When NbMo3S8 [Pmm2] (+3% [001] uniaxial strain) is calculated with r²SCAN+D3(BJ), the longest distance from Nb to its first shell of neighbours is 2.476 Å and the mean transverse strain is -0.539 %.